{"compound": "Al0.1875Ga0.8125N/In0.0625Al0.125Ga0.8125N on Al0.1875Ga0.8125N(0001)", "method": "HSE06 with spin–orbit coupling", "remark": "this method failed a lab check: barrier for holes", "barrier height for holes going from the first layer to the second layer [eV]": -0.140}
{"compound": "junction between β-Al0.5In0.5GaO3 and β-Ga2O3, pseudomorphic on β-Ga2O3(010)", "method": "a dielectric-dependent hybrid with spin–orbit coupling", "remark": "this method failed a lab check: barrier for holes", "barrier height for holes going from the first layer to the second layer [eV]": 0.241}
{"compound": "junction between Cd0.0625Mg0.9375S and GaAs, pseudomorphic on GaAs(110)", "method": "HSE06 with spin–orbit coupling", "barrier height for holes going from the first layer to the second layer [eV]": -2.52, "calculated energy gap of the first layer [eV]": 4.26, "calculated energy gap of the second layer [eV]": 1.30}
{"compound": "junction between LaScO3 and CaHfO3, pseudomorphic on KTaO3(001)", "method": "a dielectric-dependent hybrid with spin–orbit coupling", "barrier height for holes going from the first layer to the second layer [eV]": 0.507, "calculated energy gap of the first layer [eV]": 6.20, "calculated energy gap of the second layer [eV]": 6.70}
{"compound": "junction between Cd0.0625Mg0.9375Se and In0.5625Al0.4375As0.9375P0.0625, pseudomorphic on Cd0.0625Mg0.9375Se(110)", "method": "HSE06 with spin–orbit coupling", "barrier height for holes going from the first layer to the second layer [eV]": -1.58, "calculated energy gap of the first layer [eV]": 3.33, "calculated energy gap of the second layer [eV]": 1.20}
{"compound": "SrTiO3/Ba0.5Sr0.5TiO3 on NdScO3(001)", "method": "a dielectric-dependent hybrid with spin–orbit coupling", "barrier height for holes going from the first layer to the second layer [eV]": -0.0609, "calculated energy gap of the first layer [eV]": 3.33, "calculated energy gap of the second layer [eV]": 3.18}
{"compound": "junction between LaScO3 and K0.5Na0.5TaO3, pseudomorphic on K0.5Na0.5TaO3(001)", "method": "a dielectric-dependent hybrid with spin–orbit coupling", "barrier height for holes going from the first layer to the second layer [eV]": 0.216, "calculated energy gap of the first layer [eV]": 6.21, "calculated energy gap of the second layer [eV]": 3.95}
{"compound": "junction between Ba0.5Pb0.5Zr0.5Sn0.5O3 and SrHfO3, pseudomorphic on Ba0.5Pb0.5Zr0.5Sn0.5O3(001)", "method": "a dielectric-dependent hybrid with spin–orbit coupling", "barrier height for holes going from the first layer to the second layer [eV]": 0.609, "calculated energy gap of the first layer [eV]": 4.59, "calculated energy gap of the second layer [eV]": 6.37}